Crystal & Case & Functional & Remark & Binding energy to the surface (negative if bound) [eV] \\
\hline
HCOOH adsorption on clean P6_3mc ZnO(10$\bar{1}$0) & intact molecule, surface coverage 0.75 nm^-2 & HSE06-D3//r²SCAN+rVV10 & at best metastable, as a reacted form is lower in r2SCAN+rVV10 & -1.04 \\
N$_2$H$_4$ adsorbed on the clean GaAs(110) surface & intact molecule, surface coverage 0.74 nm^-2 & r²SCAN+rVV10 & this method missed its lab check & -1.46 \\